DFT results

Task: estimate the DFT-PBEsol result for SrZn<sub>3</sub>Ga [I4mm].
Answer: magnetization M 0.00 Bohr magnetons per atom

Task: estimate the DFT-r2SCAN result for AlTi<sub>2</sub>O<sub>5</sub> [Cmcm].
Answer: magnetization M 0.12 Bohr magnetons per atom

Q: What does r²SCAN+U give for NbV<sub>3</sub>O<sub>8</sub> [Cmmm]?
A: The magnetization M is 0.33 Bohr magnetons per atom.

Q: What does DFT-r2SCAN give for MoNiSi [Pnma]?
A: The magnetization M is 0.00 Bohr magnetons per atom.

Q: What does DFT-r2SCAN give for Zn3(AsO4)2 [P21/c]?
A: The magnetization M is 0.00 Bohr magnetons per atom.

Task: estimate the r²SCAN+rVV10 result for AgPt<sub>2</sub>Se<sub>4</sub> [P2/m].
Answer: magnetization M 0.00 Bohr magnetons per atom

Task: estimate the HSEsol result for Be<sub>8</sub>Si<sub>8</sub>Sb<sub>15</sub>Se [C2].
Answer: magnetization M 0.00 Bohr magnetons per atom

Task: estimate the DFT-PBEsol result for Cu15Te8 [P3m1].
Answer: magnetization M 0.00 Bohr magnetons per atom